Crystal & Symmetry & Method & Result \\
\hline
K$_{2}$Nd$_{2}$IrO$_{7}$ & No. 167 & r²SCAN & rms displacement at 298 K (K, c) 0.088 Å; rms displacement at 298 K (K, perpendicular to c) 0.128 Å; rms displacement at 298 K (Nd, c) 0.071 Å; rms displacement at 298 K (Nd, perpendicular to c) 0.080 Å; rms displacement at 298 K (Ir, c) 0.076 Å; rms displacement at 298 K (Ir, perpendicular to c) 0.062 Å \\
Mn$_{5}$Si$_{2}$ & No. 92 & r²SCAN & rms displacement at 298 K (Mn, c) 0.077 Å; rms displacement at 298 K (Mn, perpendicular to c) 0.071 Å; rms displacement at 298 K (Si, c) 0.074 Å; rms displacement at 298 K (Si, perpendicular to c) 0.081 Å \\
SmMnSbO & No. 129 & r²SCAN & rms displacement at 298 K (Sm, c) 0.092 Å; rms displacement at 298 K (Sm, perpendicular to c) 0.076 Å; rms displacement at 298 K (Mn, c) 0.110 Å; rms displacement at 298 K (Mn, perpendicular to c) 0.096 Å; rms displacement at 298 K (Sb, c) 0.088 Å; rms displacement at 298 K (Sb, perpendicular to c) 0.099 Å \\
CaMo$_{2}$O$_{4}$ & No. 59 & r²SCAN+U & rms displacement at 298 K (O, a) 0.081 Å; rms displacement at 298 K (O, b) 0.078 Å; rms displacement at 298 K (O, c) 0.077 Å \\
MgIn2S4 & I-42m & r²SCAN+rVV10 & rms displacement at 298 K (Mg, c) 0.110 Å; rms displacement at 298 K (Mg, perpendicular to c) 0.129 Å; rms displacement at 298 K (In, c) 0.123 Å; rms displacement at 298 K (In, perpendicular to c) 0.107 Å; rms displacement at 298 K (S, c) 0.114 Å; rms displacement at 298 K (S, perpendicular to c) 0.116 Å \\
FrLuMo$_{2}$O$_{8}$ & No. 164 & r²SCAN+U & rms displacement at 298 K (O, c) 0.176 Å; rms displacement at 298 K (O, perpendicular to c) 0.173 Å \\
NiTe & No. 166 & r²SCAN+rVV10 & rms displacement at 298 K (Ni, c) 0.095 Å; rms displacement at 298 K (Ni, perpendicular to c) 0.103 Å; rms displacement at 298 K (Te, c) 0.099 Å; rms displacement at 298 K (Te, perpendicular to c) 0.101 Å \\
SrCu$_{2}$O$_{4}$ & No. 88 & r²SCAN & rms displacement at 298 K (Sr, c) 0.075 Å; rms displacement at 298 K (Sr, perpendicular to c) 0.081 Å; rms displacement at 298 K (Cu, c) 0.058 Å; rms displacement at 298 K (Cu, perpendicular to c) 0.073 Å; rms displacement at 298 K (O, c) 0.071 Å; rms displacement at 298 K (O, perpendicular to c) 0.090 Å \\
ZnV$_{3}$O$_{8}$ & No. 45 & r²SCAN+U & rms displacement at 298 K (Zn, a) 0.084 Å; rms displacement at 298 K (Zn, b) 0.092 Å; rms displacement at 298 K (Zn, c) 0.083 Å; rms displacement at 298 K (V, a) 0.069 Å; rms displacement at 298 K (V, b) 0.066 Å; rms displacement at 298 K (V, c) 0.070 Å \\
MgPd$_{3}$O$_{6}$ & No. 65 & r²SCAN & rms displacement at 298 K (Mg, a) 0.122 Å; rms displacement at 298 K (Mg, b) 0.086 Å; rms displacement at 298 K (Mg, c) 0.072 Å; rms displacement at 298 K (Pd, a) 0.051 Å; rms displacement at 298 K (Pd, b) 0.054 Å; rms displacement at 298 K (Pd, c) 0.058 Å \\
KHg$_{2}$O$_{2}$I & No. 180 & r²SCAN+rVV10 & rms displacement at 298 K (I, c) 0.192 Å; rms displacement at 298 K (I, perpendicular to c) 0.145 Å \\
PdPtS$_{2}$ & No. 53 & r²SCAN & rms displacement at 298 K (S, a) 0.068 Å; rms displacement at 298 K (S, b) 0.083 Å; rms displacement at 298 K (S, c) 0.083 Å \\
AgSe$_{3}$I & No. 53 & r²SCAN+rVV10 & rms displacement at 298 K (I, a) 0.174 Å; rms displacement at 298 K (I, b) 0.173 Å; rms displacement at 298 K (I, c) 0.150 Å \\
BiCdO$_{3}$ & No. 146 & r²SCAN & rms displacement at 298 K (Bi, c) 0.089 Å; rms displacement at 298 K (Bi, perpendicular to c) 0.076 Å; rms displacement at 298 K (Cd, c) 0.097 Å; rms displacement at 298 K (Cd, perpendicular to c) 0.087 Å; rms displacement at 298 K (O, c) 0.110 Å; rms displacement at 298 K (O, perpendicular to c) 0.096 Å \\
SrSnSi3O9 & P-6c2 & r²SCAN & rms displacement at 298 K (O, c) 0.098 Å; rms displacement at 298 K (O, perpendicular to c) 0.086 Å \\
BaFe$_{2}$(P$_{2}$O$_{7}$)$_{2}$ & No. 15 & r²SCAN+U & rms displacement at 298 K (P, a) 0.067 Å; rms displacement at 298 K (P, b) 0.074 Å; rms displacement at 298 K (P, c) 0.073 Å; rms displacement at 298 K (O, a) 0.097 Å; rms displacement at 298 K (O, b) 0.096 Å; rms displacement at 298 K (O, c) 0.102 Å \\